Calculated properties

ordered CsCd0.5Hg0.5Cl3 [Fm-3m] / PW91 / mean electron effective mass 0.19 electron masses